Formula & Symmetry & System & Functional & Remark & Result \\
\hline
wurtzite AlN & P6$_3$mc, #186 & nearest-neighbor Sc$_{Al}$–V$_{N}$ pair, most favourable atomic arrangement for each defect charge & DFT-r2SCAN & not checked against measurements & defect relaxation volume in charge state +1 at E$_F$ = E$_{VBM}$ 4.6 Å³; charge-state +1 relaxation volume, Fermi level pinned to the conduction band edge 11.4 Å³; dE_f/dε_∥ ((001) biaxial strain, tension positive, charge state +1, E$_F$ = E$_{VBM}$) -49 meV/%; minimum ∂E$_{form}$/∂ε over orientations, uniaxial tension along [100] with lateral relaxation, charge state +1, Fermi level at E$_v$ -28 meV/%; max ∂E$_{form}$/∂ε for [100] uniaxial stress, tension positive, maximum taken over orientations, charge state q = +1, ε$_F$ = VBM 4 meV/% \\
α-Al$_2$O$_3$ & - & In$_{Al}$ center, total spin moment of 0 μB in the 0 charge state and 1 μB in the -1 charge state & HISS & one charge is never the lowest (negative U); from an extrapolated curve; such barriers missed their lab check, and real ones can be far lower & E$_b$,n (classical, CC diagram, q = 0 before capture) 0.05 eV; ΔE$_b$ for e⁻ capture (Marcus), initial charge state 0 0.06 eV \\
Si$_3$N$_4$/GaN (polar faces) & - & Ga atom (bonded to 4 N at 1.94 to 1.97 Å; 3.6 Å from the defect's centre; 4.0 Å into the GaN from the interface at the N face (000-1) of GaN) at interstitial H (charge +1; 5.2 Å into the GaN from the interface at the N face (000-1) of GaN) in a stack & HSE06 ΔSCF & atoms' shifts narrowly missed their lab check; one small model of the interface & Ga 2p core-level shift relative to the mean binding energy inside defect-free GaN 0.53 eV \\
the reaction N2H4* → NH2NH* + H* on Ru(0001) precovered with 5.9 CH3 per nm² & - & 1.02 nm² cell & optB88-vdW//rev-vdW-DF2 & the same calculation in rev-vdW-DF2 missed its lab check on clean surfaces' barriers & barrier height from the adsorbed reactant to the transition state 0.84 eV; transition-state energy relative to the separately adsorbed products 1.48 eV; transition-state energy relative to that on the clean surface, both referenced to the gas phase 0.26 eV \\